DFT results

compound; space group; system; functional; remark; substitution energy [eV]
Co1 Ni4 Pd3; C2/m; Zn_Co, 1 out of 4; DFT-PBEsol; -; -0.9
Mg3Nb6O11; P-3m1; Al substituting for Mg (6-fold site), 1 in 6; PET-OMAD-S+D3(BJ) (machine-learned potential); -; 0.1
ordered ZnS0.25Te0.75; Amm2; Se_Te (site 1 of 2), 1 out of 12; DFT-HSE06; doubtful: it includes the strain energy of another functional's geometry; -0.5
Hf3Ge2; P4/mbm; Pt substituting for Ge, 1 in 12; DFT-r2SCAN; -; 0.0
NbMo2ReTe8; Pmm2; As substituting for Te (site 4 of 4), 1 in 32; optB88-vdW; doubtful: it includes the strain energy of another functional's geometry; 0.7
Cu1 Ga1 Mg6; Amm2; Mn_Mg (site 2 of 4), 1 out of 24; DFT (LDA); doubtful: it includes the strain energy of another functional's geometry; 1.1
Ni3ZnC; Pm-3m; Cu substituting for Zn, 1 in 8; DFT (LDA); doubtful: it includes the strain energy of another functional's geometry; 0.9
Ac1 C1 F1 N2; P21/m; B_C, 1 out of 6; MACE-MPA-0 (machine-learned potential); -; -0.3
C3 Hf5 N3 Ti1; P3m1; O_C (site 1 of 3), 1 out of 9; DFT-r2SCAN; -; -3.6
niobium diarsenide; C2/m; Zn_As (8-fold site), 1 out of 24; DFT-PBEsol; -; 2.1
Cd2 S7 Zn5; R3m; P_S (site 5 of 7), 1 out of 21; DFT-HSE06; doubtful: it includes the strain energy of another functional's geometry; 3.0
Al1 N2 Y1; P-4m2; Cd_Al, 1 out of 8; DFT-r2SCAN; -; 3.4
Al2 Ge1 Se1; I-42d; P_Se, 1 out of 10; vdW-DF-C09; doubtful: it includes the strain energy of another functional's geometry; 1.1
O8 Si1 Sn6; I-4m2; Zn_Sn, 1 out of 12; SevenNet-l3i5+D3(BJ) (machine-learned potential); -; 1.0
Mo2 S6 Ti1; Cm; Sb_Mo (site 2 of 2), 1 out of 6; DFT-r2SCAN; doubtful: it includes the strain energy of another functional's geometry; 4.1
Pt3Si; Pnma; As substituting for Si, 1 in 8; DFT-r2SCAN; -; 1.9
ordered Sc3In0.5Ga0.5; P4/mmm; Li_Ga, 1 out of 4; PET-MAD-S 1.6 (machine-learned potential); -; 2.4
Sb2 Se1 Te2; P-1; As_Se (6-fold site), 1 out of 6; DFT (LDA); -; 0.9
SrNi2Ga9; P6/mmm; Cd substituting for Ga (2-fold site), 1 in 18; PET-OMAD-S (machine-learned potential); doubtful: the cell's symmetry or starting geometry may have kept it from a lower structure; 0.5
Heusler ZrAu2In; Fm-3m; Pt_Au, 1 out of 16; DFT-PBEsol; doubtful; -0.8
beryllium selenide; P4/nmm; Sb_Se, 1 out of 16; DFT (LDA); doubtful: it includes the strain energy of another functional's geometry; 3.1
Au2 Pd1 Sn3; R-3c; Ag_Pd, 1 out of 4; r2SCAN+rVV10; -; 1.2
Cs3 O4 Pt1; I4/mmm; Se_O, 1 out of 16; DFT-PBEsol; doubtful: the cell isn't fully relaxed; 1.8
ordered RuAs1.5P0.5; Pm; Pb_P, 1 out of 4; TM; doubtful: it includes the strain energy of another functional's geometry; 2.5